Calculated properties

Compound & System & Theory & Remark & In 1s binding energy shift in the initial-state approximation, relative to the In mean in the pristine film [eV] & Initial-state indium 1s core-electron binding energy minus that of the same atom without the defect [eV] \\
\hline
melt-quenched amorphous InGaZnO$_{4}$ (quench rate 3 K/ps) & In atom (bonded to 5 O; 3.80 Å from the defect) at an O vacancy holding one H (charge -1; as H on metal; the missing O was bonded to 1 In, 1 Ga and 2 Zn; nearest metals Ga at 1.7 Å, Zn at 1.9 Å, In at 2.4 Å, Zn at 2.5 Å and Ga at 3.5 Å) & r2SCAN meta-GGA & not checked against measurements; a learned potential made the glass; it may ionize in a larger cell; metals trap two of the electrons, and in HSE06 such forms are almost never as stable as charge +1; without the cell's charged background, about 0.2 eV higher per unit of positive charge; with the core hole its sign may differ & 0.27 & -0.29 \\